Calculated properties

r²SCAN gives B on C's site next to S on C's site in 4H-SiC [P63mc] (4H polytype, charge -1, on the C site with 4 Si at 1.88 to 1.90 Å and the C site with 4 Si at 1.89 Å) (remark: such values missed their lab check) an initial-state chemical shift of the carbon 1s binding energy for one atom 6.2 Å from the centre of the defect, referenced to the perfect lattice of -0.42 eV and an initial-state chemical shift of the carbon 1s binding energy for one atom 6.6 Å from the centre of the defect, referenced to the perfect lattice of -0.43 eV.